DFT results

Be2Ru (space group P6_3/mmc) / DFT (PBEsol) / density of states within about 0.4 eV of the Fermi level 0.621 states/eV per atom
BaMgCuAs2 (space group I-4m2) / BEEF-vdW / density of states within about 0.4 eV of the Fermi level 0.484 states/eV per atom